Simulation summary

Crystal  Symmetry  Theory  Energy above the other structure by the RPA [meV per atom]
PbF2 (lead fluoride)  Fm-3m, no. 225  the RPA on two polymorphs (on r2SCAN's orbitals)  -9
intermetallic SrSn3  I4/mmm, no. 139  the RPA on two polymorphs (on r2SCAN's orbitals)  -14
ordered Ta0.5Nb0.5C  R-3m, no. 166  the RPA on two polymorphs (on r2SCAN's orbitals)  12
cubic strontium disilicide  -  the RPA on two polymorphs (on r2SCAN's orbitals)  3